With DD-RSH-CAM, we obtain for XeC₂O₄F₂ (space group C2/m) a calculated lowest direct bandgap of 8.200 eV.